Calculations on an O atom (bonded to 2 In and 1 Ga at 1.80 to 2.14 Å) in non-crystalline InGaZnO4 formed by cooling at 270 kelvin per picosecond (undefected host, quenched structure no. 4) with r2SCAN (remark: such values missed their lab check; a learned potential made the glass) yield a ¹⁷O QCC (C_Q) of 5.60 MHz and an EFG asymmetry parameter η of 0.13.